Simulation summary

[DFT-r2SCAN] monoclinic CaNb3O8 (Cm) (remark: the magnetic order is undecided): net spin moment = 0.08 μ_B/atom
[DFT-r2SCAN] Cs2LiAlF6 (P-3m1): crystallographic density D_x = 4.16 g cm⁻³, E_compound − E_competing phases = -15 meV per atom, cohesive energy (E_coh) = 4.64 eV/atom
[DFT-r2SCAN] YMnB (P4/nmm): crystallographic density D_x = 5.11 g cm⁻³, E_compound − E_competing phases = 50 meV per atom, cohesive energy (E_coh) = 4.83 eV/atom, N(E_F) = 0.53 per eV per atom
[DFT-r2SCAN] Fe5Si3 (P63/mcm), (0001) surface: surface energy per unit area = 1.84 J/m²
[HSE06 fit to orders] mullite-type Bi2Fe4O9, transition: Néel: paramagnetic Curie temperature θ_p by energy-mapping analysis with HSE06 = -834 K
[the RPA on the spins' coupling (on r²SCAN+U's orbitals)] Ni(NH3)2C2O4 (C2/m): RPA energy gain of ferromagnetic over antiparallel alignment = -7 meV per magnetic atom
[DFT-r2SCAN] Ruddlesden–Popper Sr3V2O7 (I4/mmm): crystallographic density D_x = 5.33 g cm⁻³, E_compound − E_competing phases = -1 meV per atom, cohesive energy (E_coh) = 5.93 eV/atom
[DFT-r2SCAN] orthorhombic Co2CuGe2 (Pmma): volume per atom = 12.6 Å³/atom
[PBEsol+DMFT at 600 K with a fixed double counting, paramagnetic] monoclinic NiIr2Se4 (C2/m): E_g (DMFT, paramagnetic) = 0.0 eV, DMFT mass renormalization = 1.61, electronic specific heat coefficient γ per formula unit from dynamical mean-field theory = 20.5 mJ/(mol K²), largest DMFT instantaneous on-site magnetic moment (z component) = 1.06 μ_B, DMFT long-time local moment along one axis in the paramagnetic state, maximum over sites = 0.48 μ_B
[r²SCAN+DMFT at 600 K] orthorhombic Sr2GdCu3O7 (Pmmm): share of the density of states projected onto magnetic ions at the poorer gap edge in dynamical mean-field theory (0 if there is no gap or a wide band sets it) = 0.00 %
[G₀W₀@r²SCAN] tetragonal YAgTe2 (P-42_1m): calculated difference between the direct and fundamental G0W0 band gaps without excitonic effects = 0.03 eV
[diffusion Monte Carlo on cohesion (with LDA's fixed nodes, against r²SCAN+rVV10)] orthorhombic SiP: DMC correction to the cohesive energy = -0.18 eV/atom